corundum (Al<sub>2</sub>O<sub>3</sub>), Ag<sub>i</sub>, charge +2, spin 1/2, about Ci symmetry, nucleus: Al with 6 O at 1.80 to 2.10 Å, 2.87 Å from the atom with the most spin, mean of 2 alike by PBEsol on HSE06 geometries => ²⁷Al C<sub>Q</sub> -2.51 MHz, Voronoi atomic spin population ρ -0.002 electrons